Calculated properties

We ran PBEsol on NaSbSeTe (R3m) and found that its lowest optical phonon at the zone centre (negative if imaginary) is 82.51 cm⁻¹.
We ran PBE on the (11-20) surface of trigonal Mg3P2 (P-3m1) (film thickness 12.4 Å) (remark: doubtful: it includes the strain energy of another functional's geometry) and found that its surface energy is 0.8 J/m².
We ran HSE06 on the (010) surface of orthorhombic Ga2AlNAs2 (Imm2) (film thickness 7.7 Å) and found that its calculated smallest direct gap is 0.904 eV.
We ran HSE06@PBE on the (10-10) surface of hexagonal MgZnSe2 (P63mc) (film thickness 3.6 Å) and found that its ionization potential is 6.7 eV.